| formula | symmetry | system | functional | remark | result |
|---|---|---|---|---|---|
| HfCp(NMe2)3 adsorbed on bare α-quartz SiO2(0001), closed by siloxane bridges | - | 0.70 intact molecules per nm² | HSE06-D3//r2SCAN+rVV10 | not checked against measurements | adsorption energy, negative when adsorption is favourable -0.81 eV |
| MoF6* + Al* → MoF5* + AlF* on Mo(110) | - | - | harmonic transition-state theory on r2SCAN+rVV10//rev-vdW-DF2 | the same calculation in rev-vdW-DF2 missed its lab check on barriers; the barrier may be too low, as DFT didn't follow the whole path | lg(k_rev/s⁻¹) at 300 °C, site-normalised, unit coverages -11.7 |
| Cl-terminated Si(100)-(2×1) (one Cl per dimer atom) | - | O atom (bonded to Ru, and to Si of the surface; one of 2 alike) of intact adsorbed RuO4, surface coverage 0.85 nm⁻² | r2SCAN on r2SCAN+rVV10 geometries | at best metastable, as a reacted form is lower; a bond of the surface opens | atoms-in-molecules (AIM) charge on O in the ground state -1.18 e |
| the aqueous reaction HF + GeH3(GeH3) → GeH3F + GeH4 | - | undissociated molecules at 1 mol/L in pure water, no explicit solvent | PBE0-D3(BJ)/SMD//B3LYP-D4 | checked against only a few measurements; the continuum hydrates HF too weakly | ΔrG(25 °C) -13.9 kJ mol⁻¹ |
| gaseous AlCl2(OCH2CF3) | - | name: dichloro(2,2,2-trifluoroethoxo)aluminium | binary-encounter-Bethe (BEB) theory on Hartree-Fock orbitals with an ωB97M-V threshold | not checked against measurements | Maxwellian-averaged ionization rate coefficient at an electron temperature of 2 eV 1.5e-16 m³/s; Maxwellian-averaged ionization rate coefficient at an electron temperature of 3 eV 1.7e-15 m³/s; Maxwellian-averaged ionization rate coefficient at an electron temperature of 5 eV 1.4e-14 m³/s; Maxwellian-averaged ionization rate coefficient at an electron temperature of 10 eV 8.5e-14 m³/s |
| rhodium metal | Fm-3m | He trapped at a vacancy | PBEsol on rescaled r2SCAN geometries | not checked against measurements | log₁₀ cv for 50% He trapping at 100 °C (cv in vacancies per host atom) -48.3; log₁₀ cv for 50% He trapping at 400 °C (cv in vacancies per host atom) -26.4; log₁₀ cv for 50% He trapping at 800 °C (cv in vacancies per host atom) -16.3 |
| amorphous In-Ga oxide (In:Ga = 2:1) | - | In atom (bonded to 6 O; 2.67 Å from the defect) at interstitial H (charge -1; as a hydroxyl; nearest metals Ga at 2.4 Å, In at 2.4 Å, Ga at 2.4 Å, In at 2.7 Å and Ga at 2.7 Å) | HSE06 on r2SCAN geometries | such values missed their lab check, which had only other elements; a learned potential made the glass; the structure isn't a minimum in HSE06; metals trap two of the electrons, and in HSE06 such forms are almost never as stable as charge +1 | ¹¹⁵In nuclear quadrupole coupling constant (C_Q) -266 MHz |
| a-GaZnO (Ga:Zn = 5:1) | - | O vacancy holding two H (charge +1; as one H on metal and a hydroxyl; the missing O was bonded to 3 Ga; nearest metals Ga at 1.8 Å, Ga at 1.9 Å, Ga at 2.3 Å, Zn at 2.8 Å and Ga at 3.0 Å) | r2SCAN | not checked against measurements; a learned potential made the glass; this form is never the stable one in HSE06 | square root of the second central moment of the full EPR spectrum due to In, Ga and H hyperfine interactions 115.2 mT; rms width of the whole ESR spectrum from In, Ga and H hyperfine coupling with the dominant nucleus omitted 5.7 mT; unpaired-spin participation ratio relative to the cell size (about 170 atoms) 0.027 |
| polar Pca2₁ Hf0.5Zr0.5O2 containing Ba on 6.25% of cation sites together with compensating O-site vacancies on 3.12% of O sites | - | unstressed, one Hf15Zr15Ba2O62 SQS, uniform polarization inversion, SA-type oxygen displacement across the cation planes, Pbcm structure on the path | PBEsol | the same calculation in r2SCAN+rVV10 missed its lab check; real films switch at far lower fields | Ec (intrinsic, max. path slope, forward) 16.4 MV/cm; Ec,int from the path's maximum slope, backward direction 16.8 MV/cm |
| elementary step SiHF2* + * → SiHF* + F* on tetragonal MoSi2(112) with Si termination | - | - | harmonic transition-state theory on rev-vdW-DF2 | this method missed its lab check on barriers; the saddle is mainly another motion than the bond's breaking | log₁₀ of the forward rate constant kf (s⁻¹) at 200 °C 7.9; log₁₀ of the forward rate constant kf (s⁻¹) at 300 °C 8.6; log₁₀ of the forward rate constant kf (s⁻¹) at 400 °C 9.1; lg(k_rev/s⁻¹) at 300 °C, site-normalised, unit coverages 7.2 |
| 4H-SiC | P63mc | Al on Si's site, 4H polytype, charge 0, spin 1/2, on the hexagonal site of Si, about C1 symmetry, nucleus: Al with 4 C at 1.97 to 2.01 Å, part of the defect, 2.01 Å from the atom with the most spin | PBEsol on HSE06 geometries | the cell is far too small for this state; sensitive to the k-mesh | ²⁷Al CQ 2.92 MHz; spin density integrated over the atom's Voronoi cell 0.011 electrons |
| N2 adsorbed on Si-terminated ZrSi2(021) (axes c < a < b) | - | - | optB88-vdW//rev-vdW-DF2 | the same calculation in rev-vdW-DF2 missed its lab check on binding energies | free energy of adsorption with harmonic vibrational contributions at 200 °C and 10 Pa 0.71 eV; free energy of adsorption with harmonic vibrational contributions at 300 °C and 10 Pa 0.92 eV; free energy of adsorption with harmonic vibrational contributions at 400 °C and 10 Pa 1.14 eV |